First-principles data

GaAlP2 (space group #12), at 1 GPa | PBEsol | atomic volume: 20.3 Å^3/atom